Calculations on the etch step (*O)SiF3 + H2O(g) → *OH + SiF3(OH)(g) (H2O breaking the last Si-O back bond) on hydroxylated α-cristobalite SiO2(101) (4.9 OH/nm², single silanols) (in-plane cell area of 1.63 nm²) with HSE06-D3(BJ)//r²SCAN+rVV10 (remark: not checked against measurements) yield an E_ads of the reactant (negative if bound) of -0.54 eV, a reaction energy from separated reactants to separated products of 0.40 eV, a reaction energy from separated reactants to adsorbed products of -0.31 eV and an energy required to desorb the volatile reaction product of 0.71 eV.
With r2SCAN meta-GGA, we obtain for an O vacancy holding one H (charge 0; as H on metal; the missing O was bonded to 1 In and 2 Zn; nearest metals Zn at 1.8 Å, In at 1.9 Å, Zn at 2.1 Å, Zn at 2.5 Å and Zn at 3.2 Å) in InGaZnO4 in a low-density amorphous state at 5.24 g/cm³ (remark: not checked against measurements; a learned potential made the glass; this form is never the stable one in HSE06) an rms EPR linewidth ΔB_rms (whole pattern, In, Ga and H hyperfine structure) of 97.8 mT, a residual In, Ga and H hyperfine-induced ESR width without the dominant nucleus (SD of the full spectrum about its centre) of 11.9 mT and a participation ratio P of the spin distribution (~170-atom cell, whole cell = 1) of 0.056.
With HSE06-D3(BJ)//r²SCAN+rVV10, we obtain for the reaction Al* + 3 F* + Hacac(g) → Al vacancy + AlF2(acac)(g) + HF(g) at a top Al atom (originally bonded to 3 O and 3 F) on fluorinated α-Al2O3(0001), with 15.3 F per nm² (1.37 nm² cell) (remark: r2SCAN+rVV10 missed its lab check on which materials etch) an overall energy of reaction per atom etched of 3.41 eV.
Calculations on near-interface oxygen vacancy in a-HfO2/a-InGa3Zn2O8 (depth in a-InGa3Zn2O8 = 1.4 Å, relative to interface 1) with HISS (remark: one site in one model; the glass itself may hold the carrier; includes a wider rearrangement of the stack; a lower structure may be missing; the same calculation in HSE06 missed its lab check) yield a (+2/0) charge transition level above the VBM of amorphous InGa3Zn2O8 of 3.67 eV.